DFT results

gaseous ZnMeF (name: fluoro(methyl)zinc) was studied in ωB97X-D3(BJ), where its zero-point energy equals 1.026 eV, its lowest harmonic wavenumber equals 146 cm-1 and its highest harmonic wavenumber equals 3154 cm-1.

gaseous V(O)Me⁻ (quartet, anion of: methyloxovanadium) was studied in ωB97X-D3(BJ), where its zero-point energy equals 0.967 eV, its lowest harmonic wavenumber equals 88 cm-1 and its highest harmonic wavenumber equals 3068 cm-1.

Within ωB97X-D3(BJ), gaseous ZnCl2(CO)⁺ (doublet, cation of: carbonyldichlorozinc) is found to have a zero-point energy of 0.265 eV, a lowest harmonic wavenumber of 50 cm-1 and a highest harmonic wavenumber of 2393 cm-1.

gaseous ZnH(hmds) (name: (bis(trimethylsilyl)amido)hydridozinc) was studied in ωB97X-D3(BJ), where its zero-point energy equals 6.438 eV.